HSE06 with spin-orbit coupling gives Cu1 Ga1 Se1 Te1 [Cc, no. 9] a HSE06 direct–fundamental gap difference including SOC of 0.00 eV and a HSE06 band gap reduction due to spin-orbit coupling of 0.14 eV. r2SCAN meta-GGA predicts that Au4 N2 Ti3 [P$\bar{3}$m1, no. 164] has an elastic shear modulus of 57 GPa and a Young's modulus of 153 GPa.